HSE06 gives AgNaRaSiS4 (C2) (remark: doubtful: it includes the strain energy of another functional's geometry) an energy of mixing from RaAg2SiS4 and RaNa2SiS4 in the I222 structure of -5.663 meV/atom.